We ran SG4 on ReW2S4Se2 in Cm and found that its density of electronic states g(E) within roughly 0.2 eV on either side of the Fermi level is 0.513 states/eV per atom.

We ran r²SCAN on a (10-10)-oriented slab of CuPt2SrSi2 (approximately 11 Å thick, indexed in the ordered unit cell, with Pd on the outermost Pt sites) (remark: doubtful) and found that its density of electronic states g(E) within roughly 0.2 eV on either side of the Fermi level is 0.334 states/eV per atom.

When the (11-20) face of NbTiCAs in P-3m1 (d_slab = 6.5 Å) is calculated with optB88-vdW, the density of electronic states g(E) within roughly 0.2 eV on either side of the Fermi level is 0.451 states/eV per atom.

When a (001) film of Ta4Mo (about 8 Å thick ({100} on the underlying cubic axes), with Zr for the outermost Ta) is calculated with rVV10, the density of electronic states g(E) within roughly 0.2 eV on either side of the Fermi level is 1.177 states/eV per atom, the spin polarization near the Fermi level is 0.06 % and the maximum site-projected spin moment is 0.059 Bohr magnetons.

When the (001) face of Rh4Ir5 in Immm (d_slab = 17.1 Å) is calculated with r2SCAN+D3(BJ)-ATM+SOC, the density of electronic states g(E) within roughly 0.2 eV on either side of the Fermi level is 1.089 states/eV per atom.

When the (10-10) face of Al3ZnTi2 in P6_3/mmc (d_slab = 13.3 Å) is calculated with BEEF-vdW, the density of electronic states g(E) within roughly 0.2 eV on either side of the Fermi level is 0.859 states/eV per atom.

We ran HSE on the (001) face of Sn3AuSb in P2_1/c (d_slab = 11.9 Å) (remark: doubtful) and found that its density of electronic states g(E) within roughly 0.2 eV on either side of the Fermi level is 0.426 states/eV per atom.

We ran GGA-PBEsol on the (110) face of Rh3Hf2Y in P4/mmm (d_slab = 9.1 Å) and found that its density of electronic states g(E) within roughly 0.2 eV on either side of the Fermi level is 0.595 states/eV per atom.

We ran GGA-PBEsol on the (101) face of Ir5WV4 in P4/mmm (d_slab = 10.8 Å) (remark: doubtful: the cells may differ in a second way, such as a distortion that only some of them made, so their differences needn't come from the stated change) and found that its density of electronic states g(E) within roughly 0.2 eV on either side of the Fermi level is 0.960 states/eV per atom.

We ran HISS+SOC on the (100) face of InNi2Lu2 in P4/mbm (d_slab = 10.8 Å) (remark: doubtful) and found that its density of electronic states g(E) within roughly 0.2 eV on either side of the Fermi level is 0.378 states/eV per atom.

When Pd2AuSn4 in R-3m is calculated with r²SCAN, the density of electronic states g(E) within roughly 0.2 eV on either side of the Fermi level is 0.329 states/eV per atom.

We ran HSE on the (110) face of PdPt2Co in P4/mmm (d_slab = 7.6 Å) (remark: doubtful: the run may have ended in a false, metastable or unconverged electronic or spin state) and found that its density of electronic states g(E) within roughly 0.2 eV on either side of the Fermi level is 0.346 states/eV per atom, its spin polarization near the Fermi level is 13.89 % and its maximum site-projected spin moment is 2.574 Bohr magnetons.